DFT results

At the r²SCAN+rVV10 level, a surface As atom (bonded to 2 Ga and In, and to Si of the adsorbate; 0.5 Å below the adsorbate-free surface's top heavy atom) beside reacted SiH2Cl2 (split into ClH2Si (on As) and Cl (on Ga)) on bare In0.5Ga0.5As(110) (coverage 0.69 per nm²) (remark: the alloy is an ordered stand-in; other products may be lower) shows an As-Ga bond length (min) of 2.48 angstrom, a longest As-Ga bond distance of 2.58 angstrom, an As-In bond distance of 2.65 angstrom and an As(surface)-Si(adsorbate) bond distance of 2.32 angstrom.